Computed values

| compound | space group | method | result |
|---|---|---|---|
| VCeLaN4 | Cmcm, #63 | r²SCAN | V quadrupolar coupling constant C_Q (absolute value) 8.24 MHz; highest V NQR frequency 1.77 MHz |
| In2BaSb2 | R-3m, #166 | r²SCAN+rVV10 | In quadrupolar coupling constant C_Q (absolute value) 165 MHz; highest In NQR frequency 27.5 MHz; EFG V_zz (Sb) -13.7 ×10²¹ V/m²; Sb-site field-gradient asymmetry parameter 0.00; Sb quadrupolar coupling constant C_Q (absolute value) 180 MHz; highest Sb NQR frequency 54.1 MHz |